Ti₄Ta₄C₇N in No. 43 (far pair) was studied in optB88-vdW, where its DOS within ~0.4 eV of EF equals 0.307 states/eV per atom. Within GGA-PBEsol, Fe2CoNi4 in I4/mmm is found to have a DOS within ~0.4 eV of EF of 1.342 states/eV per atom, a spin polarisation of the electronic states near the Fermi level of -37.10 % and a largest atomic spin magnetic moment of 2.445 μB. The O_N defect (site 6 of 6) in Ti₆HfCN₆ in No. 160 (16.7% O) was studied in vdW-DF, where its DOS within ~0.4 eV of EF equals 0.439 states/eV per atom. Within GGA-PBEsol, the Pt_Au defect (10-fold site) in Au₂Cu₂Sn in No. 107 (1 in 10) is found to have a DOS within ~0.4 eV of EF of 0.321 states/eV per atom. Within GGA-PBEsol, the V_Sc⁰ defect in Sr₂Sc₂Bi₂S in No. 139 (35-atom cell) is found to have a DOS within ~0.4 eV of EF of 0.807 states/eV per atom. The Pt_Pd defect in PdAl₂ in No. 225 (25% Pt) was studied in HSE (remark: doubtful), where its DOS within ~0.4 eV of EF equals 0.281 states/eV per atom. ZrNbSn₂S₈ in No. 6 was studied in r2SCAN+D3(BJ)+SOC, where its DOS within ~0.4 eV of EF equals 0.210 states/eV per atom. The V_Ni⁰ defect in Mg₂Ni₃B in No. 166 (24-atom cell) was studied in r2SCAN+rVV10, where its DOS within ~0.4 eV of EF equals 0.499 states/eV per atom. Within r²SCAN, SrPtAl₆ in No. 123 is found to have a DOS within ~0.4 eV of EF of 0.274 states/eV per atom. Within GGA-PBEsol, a neutral Hf vacancy in ScHfCuGa in F-43m (32-atom cell) is found to have a DOS within ~0.4 eV of EF of 0.774 states/eV per atom, a net spin magnetic moment per cell of 0.000 μB and a largest atomic spin magnetic moment of 0.000 μB. Si substituting for Ga (site 1 of 2) in MnRu4FeGa2 in P4/mmm (1 in 8) was studied in r2SCAN+rVV10, where its DOS within ~0.4 eV of EF equals 0.594 states/eV per atom, its net spin magnetic moment per cell equals 22.37 μB and its largest atomic spin magnetic moment equals 3.132 μB. Within GGA-PBEsol, the Se_Te defect (3-fold site) in Cr₄VTe₈ in No. 164 (1 in 16) is found to have a DOS within ~0.4 eV of EF of 0.584 states/eV per atom, a spin polarisation of the electronic states near the Fermi level of 66.26 %, a net spin magnetic moment per cell of 25.49 μB and a largest atomic spin magnetic moment of 2.943 μB.